Calculated properties

Formula	Symmetry	System	Functional	DOS near EF (about ±0.2 eV) [states/eV per atom]	Mean Fermi velocity ⟨vF⟩ [10⁵ m/s]	max. atomic spin moment ms [μB]
CuNi2Si	Fm-3m, cubic	in the LiNi2Si lattice	PBEsol	0.490	6.290	0.000